Calculated properties

compound; space group; system; functional; remark; electron affinity (EA) [eV]
AgCrP2S6; P2/c; sheet, 1 layer; rVV10; not the ground state; 5.18